Crystal	Symmetry	System	Functional	Remark	Result
rock-salt TiN	Fm-3m	+1.5% uniaxial strain along [110]	DFT-PBEsol	-	density of states within about 0.2 eV of the Fermi level 0.408 states/eV per atom; mean Fermi velocity 7.213 10⁵ m/s; energy relative to the unstrained cell 3.035 meV/atom; uniaxial stress, positive in tension 6.904 GPa
NbTiV₂Si₄	Pmmm	biaxial ε_∥ = -1%, (010) plane	DFT-PBEsol	-	density of states within about 0.2 eV of the Fermi level 0.630 states/eV per atom; mean in-plane stress, positive in tension -3.506 GPa
WSeTe	-	freestanding sheet, ε_xx = +6%, other strain components zero, x ∥ shortest lattice vector	vdW-DF2	doubtful	density of states within about 0.2 eV of the Fermi level 0.184 states/eV per atom
ZrGa2-type TiAl₂	-	+1.2% [100] uniaxial strain	PW91	-	density of states within about 0.2 eV of the Fermi level 0.462 states/eV per atom
Nb2MoRu3Si3	Amm2	-	DFT-PBE	-	density of states within about 0.2 eV of the Fermi level 0.741 states/eV per atom
Mg₄PdZn	C2/m	-1% [010] uniaxial strain	DFT-PBE	-	density of states within about 0.2 eV of the Fermi level 0.285 states/eV per atom
AlP₃N₄	Pmm2	-	PBE+D3(BJ)	-	density of states within about 0.2 eV of the Fermi level 0.282 states/eV per atom
Co₂SiGe	P4/mmm	+2% [110] uniaxial strain, lateral dimensions fixed	LDA (VWN)	-	density of states within about 0.2 eV of the Fermi level 0.915 states/eV per atom; mean Fermi velocity 2.837 10⁵ m/s; spin polarisation near the Fermi level -45.25 %; largest spin moment on one atom 0.512 μB